Computed values

| compound | case | functional | remark | result |
|---|---|---|---|---|
| gaseous GeCl3(OAc) | name: (acetato)trichlorogermane | binary-encounter-Bethe (BEB) theory on Hartree-Fock orbitals with an ωB97M-V threshold | not checked against measurements | maximum total electron-impact ionization cross section 17.6 Å²; E(σ_max) for electron-impact ionization 80 eV |
| gaseous RhCp(chd) | name: (1,3-cyclohexadiene)(cyclopentadienyl)rhodium | binary-encounter-Bethe (BEB) theory on Hartree-Fock orbitals with an ωB97M-V threshold | not checked against measurements; Hartree-Fock's electronic state may differ from DFT's | maximum total electron-impact ionization cross section 30.1 Å²; E(σ_max) for electron-impact ionization 75 eV |
| gaseous SbH2(OEt) | name: ethoxodihydridoantimony | binary-encounter-Bethe (BEB) theory on Hartree-Fock orbitals with an ωB97M-V threshold | not checked against measurements | maximum total electron-impact ionization cross section 11.8 Å²; E(σ_max) for electron-impact ionization 72 eV |
| gaseous Rh(SiH3)(CO) | name: carbonyl(silyl)rhodium | binary-encounter-Bethe (BEB) theory on Hartree-Fock orbitals with an ωB97M-V threshold | not checked against measurements; Hartree-Fock's electronic state may differ from DFT's | maximum total electron-impact ionization cross section 12.9 Å²; E(σ_max) for electron-impact ionization 75 eV |
| gaseous CuCl(SMe2) | name: chloro(dimethyl sulfide)copper | binary-encounter-Bethe (BEB) theory on Hartree-Fock orbitals with an ωB97M-V threshold | not checked against measurements; its ionization threshold is unsure; Hartree-Fock's electronic state may differ from DFT's | maximum total electron-impact ionization cross section 14.7 Å²; E(σ_max) for electron-impact ionization 82 eV |
| gaseous VBr2 | name: vanadium dibromide | binary-encounter-Bethe (BEB) theory on Hartree-Fock orbitals with an ωB97M-V threshold | not checked against measurements; Hartree-Fock's electronic state may differ from DFT's; may be too high, from the shift of the highest orbital | maximum total electron-impact ionization cross section 13.0 Å²; E(σ_max) for electron-impact ionization 58 eV |
| gaseous WO(NH2) | name: amidooxotungsten | binary-encounter-Bethe (BEB) theory on Hartree-Fock orbitals with an ωB97M-V threshold | not checked against measurements; Hartree-Fock's electronic state may differ from DFT's | maximum total electron-impact ionization cross section 8.66 Å²; E(σ_max) for electron-impact ionization 78 eV |
| gaseous CF3CHO | name: trifluoroacetaldehyde | binary-encounter-Bethe (BEB) theory on Hartree-Fock orbitals with an ωB97M-V threshold | - | maximum total electron-impact ionization cross section 7.11 Å² |
| gaseous W(NH2)3 | name: triamidotungsten | binary-encounter-Bethe (BEB) theory on Hartree-Fock orbitals with an ωB97M-V threshold | not checked against measurements; Hartree-Fock's electronic state may differ from DFT's | maximum total electron-impact ionization cross section 13.6 Å²; E(σ_max) for electron-impact ionization 74 eV |
| gaseous SiMe2F2 | name: difluorodimethylsilane | binary-encounter-Bethe (BEB) theory on Hartree-Fock orbitals with an ωB97M-V threshold | not checked against measurements | maximum total electron-impact ionization cross section 9.64 Å²; E(σ_max) for electron-impact ionization 88 eV |
| gaseous WOBr4 | name: tetrabromooxotungsten | binary-encounter-Bethe (BEB) theory on Hartree-Fock orbitals with an ωB97M-V threshold | not checked against measurements; Hartree-Fock's electronic state may differ from DFT's | maximum total electron-impact ionization cross section 19.5 Å²; E(σ_max) for electron-impact ionization 68 eV |
| gaseous Ta(O)H2 | name: dihydridooxotantalum | binary-encounter-Bethe (BEB) theory on Hartree-Fock orbitals with an ωB97M-V threshold | not checked against measurements; Hartree-Fock's electronic state may differ from DFT's | maximum total electron-impact ionization cross section 6.84 Å²; E(σ_max) for electron-impact ionization 74 eV |
| gaseous SnMe3Cl | name: chlorotrimethyltin | binary-encounter-Bethe (BEB) theory on Hartree-Fock orbitals with an ωB97M-V threshold | not checked against measurements | maximum total electron-impact ionization cross section 16.0 Å²; E(σ_max) for electron-impact ionization 68 eV |
| gaseous XeF4 | name: xenon tetrafluoride | binary-encounter-Bethe (BEB) theory on Hartree-Fock orbitals with an ωB97M-V threshold | not checked against measurements | maximum total electron-impact ionization cross section 7.30 Å²; E(σ_max) for electron-impact ionization 115 eV |
| gaseous BF2(NH2) | name: aminodifluoroborane | binary-encounter-Bethe (BEB) theory on Hartree-Fock orbitals with an ωB97M-V threshold | not checked against measurements | maximum total electron-impact ionization cross section 5.56 Å²; E(σ_max) for electron-impact ionization 105 eV |
| gaseous BClBr | name: bromochloroboron | binary-encounter-Bethe (BEB) theory on Hartree-Fock orbitals with an ωB97M-V threshold | not checked against measurements | maximum total electron-impact ionization cross section 8.72 Å²; E(σ_max) for electron-impact ionization 66 eV |
| gaseous BCl(NH3) | name: amminechloroboron | binary-encounter-Bethe (BEB) theory on Hartree-Fock orbitals with an ωB97M-V threshold | not checked against measurements | maximum total electron-impact ionization cross section 8.94 Å²; E(σ_max) for electron-impact ionization 66 eV |
| gaseous GeH2(AsH3) | name: (arsine)dihydridogermanium | binary-encounter-Bethe (BEB) theory on Hartree-Fock orbitals with an ωB97M-V threshold | not checked against measurements | maximum total electron-impact ionization cross section 10.2 Å²; E(σ_max) for electron-impact ionization 54 eV |
| gaseous Ru(Me-amd)2(CO) | name: carbonylbis(N,N'-dimethylacetamidinato)ruthenium | binary-encounter-Bethe (BEB) theory on Hartree-Fock orbitals with an ωB97M-V threshold | not checked against measurements; Hartree-Fock's electronic state may differ from DFT's | maximum total electron-impact ionization cross section 36.3 Å²; E(σ_max) for electron-impact ionization 79 eV |
| gaseous GaF3(PMe3) | name: trifluoro(trimethylphosphine)gallium | binary-encounter-Bethe (BEB) theory on Hartree-Fock orbitals with an ωB97M-V threshold | not checked against measurements | maximum total electron-impact ionization cross section 15.7 Å²; E(σ_max) for electron-impact ionization 93 eV |
| gaseous TiH4 | name: titanium tetrahydride | binary-encounter-Bethe (BEB) theory on Hartree-Fock orbitals with an ωB97M-V threshold | not checked against measurements; Hartree-Fock's electronic state may differ from DFT's | maximum total electron-impact ionization cross section 5.97 Å²; E(σ_max) for electron-impact ionization 64 eV |
| gaseous TiCl(NMe2) | name: chloro(dimethylamido)titanium | binary-encounter-Bethe (BEB) theory on Hartree-Fock orbitals with an ωB97M-V threshold | not checked against measurements; Hartree-Fock's electronic state may differ from DFT's | maximum total electron-impact ionization cross section 14.6 Å²; E(σ_max) for electron-impact ionization 74 eV |
| gaseous SiH3(CH2SiMe3) | name: (trimethylsilylmethyl)silane | binary-encounter-Bethe (BEB) theory on Hartree-Fock orbitals with an ωB97M-V threshold | not checked against measurements | maximum total electron-impact ionization cross section 18.7 Å²; E(σ_max) for electron-impact ionization 69 eV |
| gaseous Ag(dmae) | name: (2-dimethylaminoethoxo)silver | binary-encounter-Bethe (BEB) theory on Hartree-Fock orbitals with an ωB97M-V threshold | not checked against measurements; Hartree-Fock's electronic state may differ from DFT's | maximum total electron-impact ionization cross section 19.8 Å²; E(σ_max) for electron-impact ionization 82 eV |